Calculated properties

crystal, space group, case, functional, remark, result
interstitially incorporated O₂ molecule in amorphous indium-gallium oxide (In:Ga molar ratio of 1:2), -, "charge 0, as a triplet O2 molecule, with O bonded to In at 2.61 Å, and O bonded to no metal", r2SCAN, a learned potential made the glass, "O-O bond length 1.208 Å; highest harmonic wavenumber of the defect's atoms, with the host held 1551 cm-1; mean Bader charge of that O -0.05 e"
non-crystalline In–Ga–Zn oxide with [In]:[Ga]:[Zn] = 1:3:2, -, "Ga atom (bonded to 5 O; 3.66 Å from the defect) at an O vacancy holding one H (charge -1; as H on metal; the missing O was bonded to 3 Ga and 1 Zn; nearest metals Ga at 2.0 Å, Ga at 2.2 Å, Ga at 2.4 Å, Zn at 2.4 Å and Ga at 3.0 Å)", r2SCAN, "such values missed their lab check; a learned potential made the glass; it may ionize in a larger cell; metals trap two of the electrons, and in HSE06 such forms are almost never as stable as charge +1; includes a lasting rearrangement of the glass", quadrupole coupling C_Q of ⁷¹Ga -10.1 MHz; field-gradient asymmetry η 0.43
gas-phase dissociative electron attachment e⁻ + SnMe2(OH)2 → SnMe2(OH)⁻ + OH, -, -, CCSD(T)//ωB97X-D3(BJ), not checked against measurements, thermochemical threshold energy at 0 K 2.22 eV
gold dialuminide, #225, "shear displacement of 1/2[11̄0] across the (111) slip plane, between atomic planes 1.74 Å apart", PBEsol on r²SCAN geometries, not checked against measurements, unstable stacking fault energy (relaxed only along the normal) 1314 mJ/m²
"S–Tc pair (neutral atoms, isolated)", -, "lowest electronic state found, the interaction energy over the bare nuclei's repulsion", scalar-relativistic r²SCAN, not checked against measurements, screening function (0.6 Å apart) 0.0441; screening function (0.7 Å apart) 0.0314; screening function (0.8 Å apart) 0.0224
the aqueous reaction H2O + SiCl(OH)3 → HCl + Si(OH)4, -, "undissociated molecules at 1 mol/L in pure water, no explicit solvent", PBE0-D3(BJ)/SMD//B3LYP-D4, checked against only a few measurements, Gibbs energy of reaction at 25 °C -4.7 kJ/mol
wet-etch reaction in which aqueous HF cleaves the Si-O bond of SiF₃-OPO(OH)₂ (a molecular model of phosphosilicate glass), -, "3 further explicit waters, etchant at 1 mol/L, associative path", ωB97M-V/C-PCM//B3LYP-D4, this method missed its lab check, "Gibbs energy of the third intermediate relative to the separated reactants (adduct, 25 °C) -9.8 kJ/mol; Gibbs energy of the fourth transition state relative to the separated reactants (Si-O breaks and H transfer, 25 °C) -18.4 kJ/mol; Gibbs energy of the product complex relative to the separated reactants (25 °C) -19.9 kJ/mol"
"single copper adatom at the B-type step edge, with its triangular microfacet, on ruthenium (0001)", -, -, r²SCAN+rVV10, the slab's magnetism may be an artefact, energy at the step's foot relative to the terrace -0.551 eV
non-crystalline In–Ga–Zn oxide with [In]:[Ga]:[Zn] = 3:2:1, -, "O atom (bonded to 3 In and 1 Ga at 1.86 to 2.41 Å), defect-free, quenched sample 2", r2SCAN, such values missed their lab check; a learned potential made the glass, quadrupole coupling C_Q of ¹⁷O -2.99 MHz; field-gradient asymmetry η 0.42
Ir_Pd in a-Pd₈₀Si₂₀, -, mean over sites, r2SCAN, not checked against measurements; a learned potential made the glass, substitution energy (against bulk Ir and bulk Pd) 0.80 eV
CH₃C(CH)CH on Mo(110), -, -, r²SCAN+rVV10//rev-vdW-DF2, the same calculation in rev-vdW-DF2 missed its lab check, formation energy (against CH4(g) and H2(g)) 2.39 eV
gaseous RuF(CO), -, name: carbonylfluororuthenium, ωB97M-V//ωB97X-D3(BJ), not checked against measurements; a ground state's spin is unsure, adiabatic ionization energy 8.57 eV
an isolated pair of neutral Sc and Kr atoms, -, "lowest electronic state found, relative to the separate atoms", scalar-relativistic ωB97M-V, not checked against measurements, interaction energy (3.25 Å apart) 0.137 eV; interaction energy (3.5 Å apart) 0.066 eV
dissociation of adsorbed TiF₃ into adsorbed TiF₂ and an adsorbed F atom on Al-terminated γ-TiAl(110), -, -, r²SCAN+rVV10//rev-vdW-DF2, this method puts whole depositions too far uphill; the energy of spin polarization is rev-vdW-DF2's; the slab's lower magnetic state isn't used, reaction energy (each species adsorbed separately) 0.57 eV
β-trisilicon tetranitride, -, "Mn_Si defect, charge -2, spin 5/2, about Cs symmetry, nucleus: Si with 4 N at 1.65 to 1.76 Å, 3.04 Å from the atom with the most spin, mean of 2 alike", r²SCAN on HSE06 geometries, -, net spin on the atom (in its Voronoi cell) 0.016 electrons
perovskite SrTiO₃:Ba (1 Ba_Sr per 4 f.u.), -, "(111) film at -2% biaxial strain, space group Pm", r²SCAN+rVV10, not checked against measurements; for one orientation of the dopants, mean bond length of Ba 2.769 Å; shortest bond of Ba 2.719 Å; effective coordination number of Ba 11.9; largest displacement of Ba from its ideal site 0.03 Å; mean bond length of Sr 2.737 Å; shortest bond of Sr 2.680 Å
gas-phase reaction AsH2Et → AsH2 + Et, -, -, PBE0-D3(BJ), -, As-C distance to the leaving ligand in the reactant 1.975 Å; total Wiberg-Mayer bond order to the leaving ligand 0.99; relaxed force constant of the bond that breaks 232 N/m; Bader charge on the leaving ligand in the reactant -0.24 e; electronic dissociation energy to unrelaxed fragments 297 kJ/mol
non-crystalline In–Ga–Zn oxide with [In]:[Ga]:[Zn] = 2:2:1, -, "O atom (neighbours Ga at 1.84 Å (which has 4 O), Ga at 1.87 Å (4 O), Ga at 1.88 Å (4 O); 2.75 Å from the defect) at interstitial H (charge -1; as H on metal; nearest metals Ga at 1.8 Å, Zn at 1.9 Å, In at 2.0 Å, Ga at 3.3 Å and Zn at 3.7 Å)", r2SCAN, such values missed their lab check; a learned potential made the glass; usually not the lowest form at this charge, quadrupole coupling C_Q of ¹⁷O 5.32 MHz; field-gradient asymmetry η 0.09
bare W(110), -, "ordered monolayer of the phosphonic acid C10H6F17O3P (R-PO(OH)2 → RPO3H* + ½ H2, R = 1H,1H,2H,2H-perfluorodecyl), 3.54 molecules per nm², 1 per cell", optB88-vdW on rev-vdW-DF2 geometries, not checked against measurements, "reaction energy per molecule (from the uncoated surface and the gas, negative if favourable) -3.83 eV"
Ta(CH₃)₂Cl* decomposition to Ta(CH₃)Cl* and CH₃* over the N-terminated (101̄1) facet of epsilon-TaN, -, -, optB88-vdW//rev-vdW-DF2, this method puts whole depositions too far uphill, reaction energy (each species adsorbed separately) -0.40 eV
"Al₀.₆₇Sc₀.₃₃N (wurtzite), Y content 8.33% of cation sites", -, "(0001) film at +2% biaxial strain, one quasi-random Al28Sc16Y4N48 cell", r²SCAN+rVV10, this method missed its lab check, electromechanical coupling kt² 33.4 %
"N–I pair (neutral atoms, isolated)", -, "lowest electronic state found, head-on collision, by centre-of-mass energy", scalar-relativistic LDA, not checked against measurements, distance of closest approach (at 1000 eV) 0.4568 Å; distance of closest approach (at 3000 eV) 0.2918 Å
"α-phase Al₂O₃(0001) surface after hydroxylation, with an areal density of bridging OH of 15.3 nm⁻²", -, "reaction O-SiMe2(NMe2)* + H2O → O-SiMe2(OH)* + HNMe2 (co-reactant's ligand exchange; following O-H* + SiMe2(NMe2)2 → O-SiMe2(NMe2)* + HNMe2; the grafted Si is bonded to one O of the surface), 1.37 nm² cell", RPBE//r²SCAN+rVV10, r2SCAN+rVV10 missed its lab check on barriers, activation barrier (from the adsorbed state) 1.80 eV; transition-state energy (relative to the separated reactants) 1.56 eV; reverse barrier (from the adsorbed products) 2.19 eV
"O–Rb pair (neutral atoms, isolated)", -, "lowest electronic state found, head-on collision, by centre-of-mass energy", scalar-relativistic ωB97M-V, not checked against measurements, distance of closest approach (at 1 eV) 1.572 Å; distance of closest approach (at 3 eV) 1.471 Å; distance of closest approach (at 10 eV) 1.277 Å; distance of closest approach (at 30 eV) 1.071 Å; distance of closest approach (at 100 eV) 0.847 Å; distance of closest approach (at 300 eV) 0.640 Å